First-principles data

Q: What does rVV10 give for a sheet of WSeTe (P63mc) (2 layers) (remark: doubtful)?
A: The E_vac − E_CBM is 3.43 eV.